DFT results

Within LDA, Ta2V3W (space group R-3m) (+1% biaxial strain in the (11-20) plane) is found to have a volume of 15 Å^3/atom.
Within PBEsol, tetragonal Au$_{2}$PBi (space group I$\bar{4}$2d) is found to have a formation energy of 0.1 eV atom⁻¹.
Within HSE06, Sr4SnS5 (space group I4/m) is found to have a density of 3.864 g cm⁻³, an average nearest-neighbor distance ⟨d$_{NN}$⟩ of 2.987 Å, an a-axis length of 9.499 Å, a c-axis length of 5.996 Å and an average Sn-site bond length (6 nearest neighbors) of 2.986 Å.
MoHfTi2Se8 (space group Cm, no. 8) was studied in r2SCAN+rVV10, where its volume equals 23 Å^3/atom.